First-principles data

Compound  System  Functional  Remark  ΔBE(Hf 4f7/2) vs. the substrate peak [eV]
OH-terminated amorphous HfO2 (6.7 OH nm⁻²)  surface Hf atom (bonded to 6 O, and to N of the adsorbate; 3.0 Å below the adsorbate-free surface's top heavy atom) beside reacted Sn(NMe2)4 (turned into C8H25N4Sn (with H from the slab, on Hf and O)), adsorbate coverage of 0.84 per nm²  PBEsol ΔSCF on r2SCAN+rVV10 geometries  its lab check passed, but had no case like this; one small patch, and a learned potential made the glass; other products may be lower; less sure for a transition metal in a compound  0.34